Formula	Space group	Functional	Result
Y4Rh7Ge6	Im-3m	r2SCAN	ΔEf -1.0 eV atom⁻¹
KSc(SO4)2	#166	PBE0	total magnetic moment per atom 0.0 Bohr magnetons per atom
Y-Ru compound Y3Ru	#62	r2SCAN	mass density 5.69 g/cc; decomposition energy ΔEd (compound minus competing phases) -11 meV/atom; atomisation energy per atom 4.96 eV atom⁻¹; total density of states (TDOS) at EF 0.65 per eV per atom
Cs2AgGdBr6	Fm-3m	PBEsol	mass density 4.86 g/cc